First-principles data

Q: What does r2SCAN give for an isolated 1.78 nm thick (111) slab of Ir in Fm-3m (8 atomic layers, with 7.8 H atoms/nm² adsorbed in an ordered layer on the top face) (remark: not checked against measurements)?
A: The hydrogen adsorption energy ΔE_ads per adatom (referenced to ½ H2, negative if favorable, without zero-point correction) is -0.53 eV.